Simulation summary

Task: estimate the CCSD(T)//ωB97X-D3(BJ) result for the gas-phase dissociative ionization e⁻ + CrO2F → CrO2⁺ + F + 2 e⁻ (remark: not checked against measurements; some of this molecule's thresholds have a large triples correction; spin-contaminated).
Answer: 0 K thermochemical limit for the reaction 14.41 eV

Task: estimate the r2SCAN-D4//ωB97X-D3(BJ) result for the gas-phase ion-pair formation e⁻ + SnCl(NMe2)2 → SnCl(NMe2)⁺ + NMe2⁻ + e⁻ (remark: not checked against measurements; a structure keeps a stray imaginary mode).
Answer: 0 K thermochemical limit for the reaction 8.07 eV